Computed values

We ran r²SCAN+rVV10 on a freestanding (001)-oriented rutile TiO2 (P42/mnm) film 10 cation layers thick (2×2 cell, with 2 × (O replaced by 2 Cl) on each face per 84 Å² cell) (remark: not checked against measurements) and found that its ⟨q_Bader⟩ of cations in cation layer 1 (surface layer = 1, average of both faces) is 2.22 e, its ⟨q_Bader⟩ of cations in cation layer 2 (surface layer = 1, average of both faces) is 2.30 e, its ⟨q_Bader⟩ of cations in cation layer 3 (surface layer = 1, average of both faces) is 2.35 e, its ⟨q_Bader⟩ of cations in cation layer 4 (surface layer = 1, average of both faces) is 2.36 e and its ⟨q_Bader⟩ of cations in cation layer 5 (surface layer = 1, average of both faces) is 2.36 e.
We ran r²SCAN+rVV10 on a free-standing (112) film of 8 cation layers cut from tetragonal (P42/nmc) HfO2 (indexed on a 3.6 × 3.6 × 5.2 Å cell, with 3 HCl taken up on each face per 36 Å² cell) (remark: not checked against measurements; it may have no barrier to the lower form; sensitive to the arrangement of H; only metastable) and found that its average Bader charge per cation in cation layer 1 from the higher-E_vac surface is 2.63 e, its average Bader charge per cation in cation layer 2 from the higher-E_vac surface is 2.64 e, its average Bader charge per cation in cation layer 3 from the higher-E_vac surface is 2.70 e, its average Bader charge per cation in cation layer 4 from the higher-E_vac surface is 2.66 e, its average Bader charge per cation in cation layer 5 from the higher-E_vac surface is 2.68 e and its average Bader charge per cation in cation layer 6 from the higher-E_vac surface is 2.66 e.